First-principles data

Calculations on BaAuGaGe2 (space group I-4m2, tetragonal) with GGA-PBEsol yield an out-of-plane (c-axis) ρλ product of 29.85 10⁻¹⁶ Ω m².
With GGA-PBEsol, we obtain for Ba3InO (space group Pm-3m, cubic) ((001)-plane biaxial strain: +3%) an out-of-plane (c-axis) ρλ product of 17.94 10⁻¹⁶ Ω m², a strain-induced change in total energy of 8.962 meV per atom and an average in-plane stress (tensile positive) of 1.399 GPa.